the gas-phase abstraction Ru(dmbd)(CO)3 + CH3 → Ru(CH3C(CH2)C(CH2)CH2)(CO)3 + CH4, dmbd: 2,3-dimethylbutadiene
functional: PBE0-D3(BJ)//ωB97X-D3(BJ)
remark: the same calculation in ωB97M-V missed its lab check on transition metals' reaction enthalpies
enthalpy of reaction at 298 K: -50.6 kJ mol⁻¹

the gas-phase protolysis Pt(CH3)2(cod) + HCl → Pt(CH3)(cod)Cl + CH4, cod: 1,5-cyclooctadiene
functional: PBE0-D3(BJ)//ωB97X-D3(BJ)
remark: the same calculation in ωB97M-V missed its lab check on transition metals' reaction enthalpies
enthalpy of reaction at 298 K: -123.7 kJ mol⁻¹